DFT results

rVV10 gives the Sn_Sb defect (site 2 of 3) in GeBiSb3Se7 (P3m1) (sublattice concentration 1/12) a substitution energy E_sub of -0.12 eV. LDA gives Mg substituting for In in InAlSb2 (R3m) (1 in 7) (remark: doubtful: it includes the strain energy of another functional's geometry) a substitution energy E_sub of 0.01 eV. PBEsol gives the P_C defect in Cr3TaCN3 (P3m1) (sublattice concentration 1/4) a substitution energy E_sub of 0.54 eV. PBEsol gives the Li_Zn defect in beryllium zinc oxide BeZnO2 (P3m1) (sublattice concentration 1/9) (remark: doubtful: it includes the strain energy of another functional's geometry) a substitution energy E_sub of 0.19 eV. PW91 predicts that Nb substituting for Mo in MoWO6 (P4mm) (1 in 4) has a substitution energy E_sub of -0.96 eV. PBEsol gives the B_C defect in BC8 carbon (sublattice concentration 1/32) a substitution energy E_sub of 1.38 eV. vdW-DF2 predicts that the Bi_Zr defect in zirconium titanium nitride ZrTi2N3 (P-3m1) (sublattice concentration 1/4) (remark: doubtful: it includes the strain energy of another functional's geometry) has a substitution energy E_sub of 8.08 eV. SevenNet-0 (machine-learned potential) gives the Si_Ga defect in strontium gallium aluminum arsenide SrGaAl2As (P3m1) (sublattice concentration 1/6) a substitution energy E_sub of -0.13 eV. PBE gives the O_N defect (next to 4 In and 2 Sc) in scandium indium nitride Sc2InN3 (I4/mmm) (sublattice concentration 1/15) (remark: doubtful) a substitution energy E_sub of -2.52 eV. PBE predicts that the Mn_Ni defect (site 1 of 2) in cobalt nickel silicide CoNi3Si8 (Pmmm) (sublattice concentration 1/6) has a substitution energy E_sub of 0.34 eV. PET-OMAD-S (machine-learned potential) predicts that the Sn_Si defect (site 1 of 3) in Ge4Si3C (R3m) (sublattice concentration 1/12) has a substitution energy E_sub of -0.76 eV. PBE+D3(BJ) predicts that the Pb_Ga defect in In3AlGa2P3As3 (Cm) (sublattice concentration 1/8) (remark: doubtful: it includes the strain energy of another functional's geometry) has a substitution energy E_sub of 1.25 eV.